Calculated properties

Compound  Case  Functional  Heat of solution of Hg [eV]  Heat of solution of Hg at saturation [eV]  Change of volume by one atom of Hg [Å³]
Ti2SiC MAX phase  isolated Hg impurity  r²SCAN  0.85  0.85  8.8